[LDA] HfAuIn (space group P4/nmm) (remark: doubtful: it includes the strain energy of another functional's geometry): relative energy vs. the F-43m polymorph = 84.71 meV/atom
[LDA] HfPtGe (space group P-62m) (remark: doubtful: it includes the strain energy of another functional's geometry): relative energy vs. the F-43m polymorph = 84.32 meV/atom
[HSE06] MgCuP (space group P4/nmm) (remark: doubtful: it includes the strain energy of another functional's geometry): relative energy vs. the F-43m polymorph = -21.07 meV/atom
[r2SCAN+D3(BJ)-ATM] CuInSn (space group R-3m) (remark: doubtful): relative energy vs. the F-43m polymorph = 2.26 meV/atom
[HSE06] TiPtSi (space group P-62m) (remark: doubtful: it includes the strain energy of another functional's geometry): relative energy vs. the F-43m polymorph = 29.37 meV/atom
[rSCAN] ZrAuIn (space group P63mc) (remark: doubtful: it includes the strain energy of another functional's geometry): relative energy vs. the F-43m polymorph = 66.71 meV/atom
[HSE06] ZrNiCuAl (space group P-3m1) (remark: doubtful: it includes the strain energy of another functional's geometry): relative energy vs. the F-43m polymorph = 14.99 meV/atom
[r2SCAN+rVV10] AgAuSn (space group I4mm) (remark: doubtful: it includes the strain energy of another functional's geometry): relative energy vs. the F-43m polymorph = 14.39 meV/atom